Simulation summary

OH-terminated amorphous SiO₂ (4.1 OH nm⁻²), reaction O-H* + SnCl4 → O-SnCl3* + HCl, in-plane cell area 1.45 nm² / HSE06-D3(BJ)//r2SCAN+rVV10 (remark: r2SCAN+rVV10 missed its lab check on barriers; a lower path may exist; one patch of a glass that a learned potential made; the slab has a lower form) / energy barrier with respect to the adsorbed state: 0.88 eV / apparent barrier (transition state vs. separated reactants): 0.05 eV
Cl-covered Si(001)-2×1, strained by −3.0% in its plane, reaction Ge (second layer) + Si (top layer) → Ge (top layer) + Si (second layer) (direct exchange between the top two layers; the two bonded atoms swap places directly, with no adatom or vacancy to help), 2.22 nm² cell / rev-vdW-DF2//r2SCAN+rVV10 (remark: not checked against measurements; a structure isn't fully relaxed) / activation barrier: 2.75 eV / backward reaction barrier: 2.44 eV / energetic span of the reaction path (largest rise from any state to a later one): 2.75 eV
mono-H-terminated Si(111), one H per top-layer Si, etch step (*Si)GeF3 + HF(g) + H2O(g) → *SiH + GeF4(g) + H2O(g) (HF breaking the last Ge-Si back bond, with H2O as the proton's relay), 1.15 nm² slab cell / RPBE//r2SCAN+rVV10 (remark: r2SCAN+rVV10 missed its lab check on barriers) / reaction barrier with respect to the adsorbed reactant: 2.31 eV / energy of the transition state relative to the isolated reactants: 1.96 eV / activation energy of the reverse reaction, measured from the adsorbed products: 1.76 eV
amorphous Si3N4 with 4.3 NH2 and 4.3 NH per nm², reaction N-H* + Hf(NEtMe)4 → N-Hf(NEtMe)3* + HNEtMe (Hf(NEtMe)4 = tetrakis(ethylmethylamido)hafnium) at a full inhibitor layer of acetic acid (bound by AcOH + NH2* → C2H3O2* + NH3; 4.3 per nm²), less one molecule per cell,, 1.16 nm² cell / optB88-vdW//r2SCAN+rVV10 (remark: not checked against measurements; crowded by its periodic images; its edge-sharing tetrahedra may be unusually reactive; one patch of a glass that a learned potential made; the slab has a lower form) / energy barrier with respect to the adsorbed state: 1.26 eV
clean m-ZrO₂(1̄11), ligand transfer O* + Hacnac → O-H* + acnac* (acnac = 4-iminopent-2-en-2-olate), which hands acnac to a top Zr atom (originally bonded to 6 O), 1.33 nm² slab cell / RPBE//r2SCAN+rVV10 (remark: not checked against measurements; the barrier may be largely the molecule's release from another site) / reaction barrier with respect to the adsorbed reactant: 0.55 eV / energy of the transition state relative to the isolated reactants: 0.21 eV / backward reaction barrier: 0.24 eV
OH-terminated amorphous Al₂O₃ (7.2 groups/nm²) bearing O-Ru(PhEt)(Et-chd·H)* formed from Ru(PhEt)(Et-chd) and O-H*, reaction Ru(PhEt)(Et-chd·H)* + H2 → Ru(Et-chd·H)(H2)* + PhEt (with further changes of bonds), in-plane cell area 1.11 nm² / rev-vdW-DF2//r2SCAN+rVV10 (remark: not checked against measurements; a higher saddle may lie on the way; a lower path may exist; one patch of a glass that a learned potential made; the slab has a lower form) / energy barrier with respect to the adsorbed state: 0.41 eV / apparent barrier (transition state vs. separated reactants): 0.30 eV